Calculated properties

According to HSE06, a neutral N vacancy defect (Vac_N) (site 4 of 8) in ordered Sn0.5Si2.5N4 (space group Pm) (28-atom supercell, elemental reference states) has a formation enthalpy of 1.80 eV.
According to PBEsol, the (110) surface of Ti3FeN (space group Cmcm) (11.4 Å film) has a density of states within about 0.2 eV of the Fermi energy of 0.806 states/eV per atom.
At the optPBE-vdW level, intermetallic Hf3RhCo2(100) (space group Cmmm) (4.5 Å thick film) shows a WF of 3.93 eV.
According to HSE06, the (010) surface of CuInSTe (space group Cc) (8.2 Å film) has a surface energy per unit area of 0.34 J/m².
According to SevenNet-l3i5 (machine-learned potential), a Re dopant on a Ta site (Re_Ta) in 6H-Ba4Ta2O9 (space group P6_3/m) (1 out of 4) has a substitution energy of 5.44 eV.
At the LDA level, orthorhombic RuB2(110) (9.7 Å thick film) (remark: doubtful: it includes the strain energy of another functional's geometry) shows a surface energy per unit area of 2.49 J/m².
At the HSE06 level, the (11-20) surface of Y2PtTe (space group R3m) (6.2 Å film) (remark: doubtful: the gap is so narrow that the bands may be crossed or inverted) shows a theoretical Eg (direct) of 0.143 eV.
According to r²SCAN, the hafnium titanium cobalt antimonide Hf3Ti3CoSb2 (space group P-62m) has a density of states within about 0.4 eV of the Fermi energy of 0.775 states/eV per atom, a Voigt–Reuss–Hill shear modulus of 71.78 GPa, an E_VRH of 181.9 GPa, a C11 of 233.5 GPa, a C12 of 104.1 GPa and a C13 of 76.02 GPa.
At the r²SCAN level, a film with its surfaces parallel to the (110) planes of intermetallic MgTi2Mo (thickness t ≈ 9 Å (ordered-cell indices)) shows a WF of 4.31 eV.
At the HSE06 level, Cs4HClBr2 (space group P2/m) shows a theoretical maximum gap around the Fermi energy of 4.192 eV and a theoretical energy gap between occupied and unoccupied states of 4.192 eV.
At the HSEsol+SOC level, intermetallic MgAuZn2(100) (space group I-4m2) (8.1 Å thick film) shows a theoretical bandgap of 0.00 eV.
At the LDA level, the (100) surface of SrIn8 (space group I4/mmm) (14.7 Å film) (remark: doubtful) shows a density of states within about 0.2 eV of the Fermi energy of 0.379 states/eV per atom.